Computed values

- Si0.5Ge0.5(100)-(2×1):Cl surface with one Cl bonded to each dimer atom, recoil ejection of GeCl from the surface, kick along the outward normal to the group GeCl as a whole, which has 2 Ge-Ge and 1 Ge-Si bonds to the surface and whose Ge lies 2.05 Å below the highest atom, 1.22 nm² cell at 0 K, one trajectory after a recoil of 7.011 eV: r2SCAN molecular dynamics outward z-displacement of GeCl at time 171.98 fs 3.54 angstrom, outward z-displacement of GeCl at time 215.7 fs 4.01 angstrom